| Formula | Symmetry | Method | Result |
|---|---|---|---|
| tetragonal SrCu4Zn9 | I4/mcm | DFT-r2SCAN | plasma frequency 4.51 eV; rms Fermi velocity 5.60 ×10⁵ m/s; resistivity times mean free path 14.7 ×10⁻¹⁶ Ω m²; lowest plasma frequency 4.47 eV; highest plasma frequency 4.53 eV; resistivity times mean free path along best axis 14.2 ×10⁻¹⁶ Ω m² |
| Sc5MgRh4 | P4/mmm | DFT-r2SCAN | plasma frequency 3.56 eV; rms Fermi velocity 4.85 ×10⁵ m/s; resistivity times mean free path 20.1 ×10⁻¹⁶ Ω m²; lowest plasma frequency 3.47 eV; highest plasma frequency 3.61 eV; resistivity times mean free path along best axis 19.0 ×10⁻¹⁶ Ω m² |
| tetragonal KAuSn3 | I4mm | DFT-r2SCAN | plasma frequency 4.77 eV; rms Fermi velocity 7.68 ×10⁵ m/s; resistivity times mean free path 18.3 ×10⁻¹⁶ Ω m²; lowest plasma frequency 3.14 eV; highest plasma frequency 5.41 eV; resistivity times mean free path along best axis 14.8 ×10⁻¹⁶ Ω m² |
| trigonal CrAm6Si2S14 | P3 | DFT-r2SCAN | plasma frequency 0.52 eV; rms Fermi velocity 0.70 ×10⁵ m/s; resistivity times mean free path 166 ×10⁻¹⁶ Ω m²; lowest plasma frequency 0.22 eV; highest plasma frequency 0.85 eV; resistivity times mean free path along best axis 75.0 ×10⁻¹⁶ Ω m² |
| TiTa2S6 | C2/m | r2SCAN+rVV10 | plasma frequency 3.99 eV; rms Fermi velocity 5.50 ×10⁵ m/s; resistivity times mean free path 17.5 ×10⁻¹⁶ Ω m²; lowest plasma frequency 1.36 eV; highest plasma frequency 4.98 eV; resistivity times mean free path along best axis 11.0 ×10⁻¹⁶ Ω m² |
| monoclinic Zr2FeP | P21/m | DFT-r2SCAN | plasma frequency 2.27 eV; rms Fermi velocity 2.62 ×10⁵ m/s; resistivity times mean free path 26.7 ×10⁻¹⁶ Ω m²; lowest plasma frequency 1.54 eV; highest plasma frequency 2.79 eV; resistivity times mean free path along best axis 17.7 ×10⁻¹⁶ Ω m² |
| Y3TeSe2 | P-3m1 | r2SCAN+rVV10 | plasma frequency 4.52 eV; rms Fermi velocity 6.39 ×10⁵ m/s; resistivity times mean free path 16.3 ×10⁻¹⁶ Ω m²; lowest plasma frequency 4.32 eV; highest plasma frequency 4.62 eV; resistivity times mean free path along best axis 15.8 ×10⁻¹⁶ Ω m² |
| Hf3Co7Ni2 | R-3m | DFT-r2SCAN | plasma frequency 3.06 eV; rms Fermi velocity 3.03 ×10⁵ m/s; resistivity times mean free path 17.5 ×10⁻¹⁶ Ω m²; lowest plasma frequency 2.80 eV; highest plasma frequency 3.18 eV; resistivity times mean free path along best axis 15.4 ×10⁻¹⁶ Ω m² |
| orthorhombic GdCo2SiC | Cmcm | DFT-r2SCAN | plasma frequency 2.38 eV; rms Fermi velocity 3.01 ×10⁵ m/s; resistivity times mean free path 28.7 ×10⁻¹⁶ Ω m²; lowest plasma frequency 1.94 eV; highest plasma frequency 2.79 eV; resistivity times mean free path along best axis 21.6 ×10⁻¹⁶ Ω m² |
| rhombohedral Ta6C3N | R3 | DFT-r2SCAN | plasma frequency 3.25 eV; rms Fermi velocity 3.35 ×10⁵ m/s; resistivity times mean free path 16.8 ×10⁻¹⁶ Ω m²; lowest plasma frequency 3.19 eV; highest plasma frequency 3.38 eV; resistivity times mean free path along best axis 15.3 ×10⁻¹⁶ Ω m² |
| tetragonal NiCu | I41/amd | DFT-r2SCAN | plasma frequency 5.80 eV; rms Fermi velocity 3.53 ×10⁵ m/s; resistivity times mean free path 8.10 ×10⁻¹⁶ Ω m²; lowest plasma frequency 5.75 eV; highest plasma frequency 5.83 eV; resistivity times mean free path along best axis 7.51 ×10⁻¹⁶ Ω m² |
| Zr3Ru2Ir | P4/mmm | DFT-r2SCAN | plasma frequency 4.57 eV; rms Fermi velocity 5.68 ×10⁵ m/s; resistivity times mean free path 14.4 ×10⁻¹⁶ Ω m²; lowest plasma frequency 4.09 eV; highest plasma frequency 4.79 eV; resistivity times mean free path along best axis 13.0 ×10⁻¹⁶ Ω m² |
| rhombohedral AgIn12Bi6 | R-3 | r2SCAN+rVV10 | plasma frequency 3.88 eV; rms Fermi velocity 6.21 ×10⁵ m/s; resistivity times mean free path 21.7 ×10⁻¹⁶ Ω m²; lowest plasma frequency 3.82 eV; highest plasma frequency 4.01 eV; resistivity times mean free path along best axis 21.0 ×10⁻¹⁶ Ω m² |
| orthorhombic Ca3YS4 | Pmmm | DFT-r2SCAN | plasma frequency 3.33 eV; rms Fermi velocity 6.28 ×10⁵ m/s; resistivity times mean free path 28.6 ×10⁻¹⁶ Ω m²; lowest plasma frequency 2.95 eV; highest plasma frequency 3.58 eV; resistivity times mean free path along best axis 25.5 ×10⁻¹⁶ Ω m² |
| LaAg3Ti4O12 | Im-3 | DFT-r2SCAN | plasma frequency 1.48 eV; rms Fermi velocity 1.92 ×10⁵ m/s; resistivity times mean free path 43.6 ×10⁻¹⁶ Ω m²; spin polarisation of current -100 % |
| Ca8GaSn2 | C2/m | DFT-r2SCAN | plasma frequency 1.99 eV; rms Fermi velocity 3.39 ×10⁵ m/s; resistivity times mean free path 45.5 ×10⁻¹⁶ Ω m²; lowest plasma frequency 1.53 eV; highest plasma frequency 2.49 eV; resistivity times mean free path along best axis 31.8 ×10⁻¹⁶ Ω m² |
| tetragonal Ta2NbRh9 | P4/mmm | DFT-r2SCAN | plasma frequency 5.42 eV; rms Fermi velocity 5.83 ×10⁵ m/s; resistivity times mean free path 10.3 ×10⁻¹⁶ Ω m²; lowest plasma frequency 5.25 eV; highest plasma frequency 5.51 eV; resistivity times mean free path along best axis 9.91 ×10⁻¹⁶ Ω m² |
| orthorhombic Hf3Zr2Rh3 | Immm | DFT-r2SCAN | plasma frequency 4.14 eV; rms Fermi velocity 4.67 ×10⁵ m/s; resistivity times mean free path 14.3 ×10⁻¹⁶ Ω m²; lowest plasma frequency 2.61 eV; highest plasma frequency 5.35 eV; resistivity times mean free path along best axis 8.69 ×10⁻¹⁶ Ω m² |
| tetragonal ScZrInAl | P4mm | DFT-r2SCAN | plasma frequency 3.75 eV; rms Fermi velocity 3.94 ×10⁵ m/s; resistivity times mean free path 15.4 ×10⁻¹⁶ Ω m²; lowest plasma frequency 2.51 eV; highest plasma frequency 4.23 eV; resistivity times mean free path along best axis 12.4 ×10⁻¹⁶ Ω m² |
| rhombohedral La2FeRu3 | R-3m | DFT-r2SCAN | plasma frequency 3.83 eV; rms Fermi velocity 3.40 ×10⁵ m/s; resistivity times mean free path 12.7 ×10⁻¹⁶ Ω m²; lowest plasma frequency 3.06 eV; highest plasma frequency 4.16 eV; resistivity times mean free path along best axis 11.1 ×10⁻¹⁶ Ω m² |
| monoclinic La3Ni2Sn4 | C2/m | DFT-r2SCAN | plasma frequency 2.25 eV; rms Fermi velocity 3.02 ×10⁵ m/s; resistivity times mean free path 31.1 ×10⁻¹⁶ Ω m²; lowest plasma frequency 1.59 eV; highest plasma frequency 2.85 eV; resistivity times mean free path along best axis 19.6 ×10⁻¹⁶ Ω m² |
| tetragonal TiRh5Al4 | P4/mmm | DFT-r2SCAN | plasma frequency 4.06 eV; rms Fermi velocity 5.19 ×10⁵ m/s; resistivity times mean free path 18.3 ×10⁻¹⁶ Ω m²; lowest plasma frequency 3.96 eV; highest plasma frequency 4.27 eV; resistivity times mean free path along best axis 17.7 ×10⁻¹⁶ Ω m² |
| rhombohedral Co3CuSb12 | R-3 | DFT-r2SCAN | plasma frequency 2.19 eV; rms Fermi velocity 4.04 ×10⁵ m/s; resistivity times mean free path 43.4 ×10⁻¹⁶ Ω m²; lowest plasma frequency 2.02 eV; highest plasma frequency 2.26 eV; resistivity times mean free path along best axis 40.0 ×10⁻¹⁶ Ω m² |
| CrIr2Pd | R-3m | DFT-r2SCAN | plasma frequency 5.83 eV; rms Fermi velocity 4.69 ×10⁵ m/s; resistivity times mean free path 7.78 ×10⁻¹⁶ Ω m²; lowest plasma frequency 3.10 eV; highest plasma frequency 6.79 eV; resistivity times mean free path along best axis 5.99 ×10⁻¹⁶ Ω m² |
| tetragonal Nb2Pt9Al | P4/mmm | DFT-r2SCAN | plasma frequency 2.43 eV; rms Fermi velocity 2.29 ×10⁵ m/s; resistivity times mean free path 21.4 ×10⁻¹⁶ Ω m²; lowest plasma frequency 1.70 eV; highest plasma frequency 2.72 eV; resistivity times mean free path along best axis 16.8 ×10⁻¹⁶ Ω m² |
| hexagonal La5Si3P | P63/mcm | DFT-r2SCAN | plasma frequency 0.48 eV; rms Fermi velocity 2.47 ×10⁵ m/s; resistivity times mean free path 565 ×10⁻¹⁶ Ω m²; lowest plasma frequency 0.38 eV; highest plasma frequency 0.63 eV; resistivity times mean free path along best axis 359 ×10⁻¹⁶ Ω m² |
| tetragonal Sr2Pt4Ga3As | P-4m2 | DFT-r2SCAN | plasma frequency 4.14 eV; rms Fermi velocity 5.91 ×10⁵ m/s; resistivity times mean free path 17.9 ×10⁻¹⁶ Ω m²; lowest plasma frequency 2.17 eV; highest plasma frequency 4.83 eV; resistivity times mean free path along best axis 13.5 ×10⁻¹⁶ Ω m² |
| tetragonal VW6Mo | P4/mmm | DFT-r2SCAN | plasma frequency 6.37 eV; rms Fermi velocity 7.96 ×10⁵ m/s; resistivity times mean free path 10.8 ×10⁻¹⁶ Ω m²; lowest plasma frequency 6.36 eV; highest plasma frequency 6.38 eV; resistivity times mean free path along best axis 10.6 ×10⁻¹⁶ Ω m² |
| orthorhombic LaZr | Pbcm | DFT-r2SCAN | plasma frequency 2.77 eV; rms Fermi velocity 2.67 ×10⁵ m/s; resistivity times mean free path 18.5 ×10⁻¹⁶ Ω m²; lowest plasma frequency 2.54 eV; highest plasma frequency 3.03 eV; resistivity times mean free path along best axis 15.7 ×10⁻¹⁶ Ω m² |
| orthorhombic BaPd2Sb | Pmmn | r2SCAN+rVV10 | plasma frequency 3.75 eV; rms Fermi velocity 5.64 ×10⁵ m/s; resistivity times mean free path 22.2 ×10⁻¹⁶ Ω m²; lowest plasma frequency 1.43 eV; highest plasma frequency 5.00 eV; resistivity times mean free path along best axis 13.3 ×10⁻¹⁶ Ω m² |
| tetragonal La2Pt4AuSb3 | P-4m2 | DFT-r2SCAN | plasma frequency 3.60 eV; rms Fermi velocity 5.30 ×10⁵ m/s; resistivity times mean free path 21.8 ×10⁻¹⁶ Ω m²; lowest plasma frequency 1.96 eV; highest plasma frequency 4.19 eV; resistivity times mean free path along best axis 16.5 ×10⁻¹⁶ Ω m² |
| monoclinic MoBi2S | C2/m | r2SCAN+rVV10 | plasma frequency 3.49 eV; rms Fermi velocity 6.87 ×10⁵ m/s; resistivity times mean free path 33.3 ×10⁻¹⁶ Ω m²; lowest plasma frequency 0.93 eV; highest plasma frequency 5.73 eV; resistivity times mean free path along best axis 13.9 ×10⁻¹⁶ Ω m² |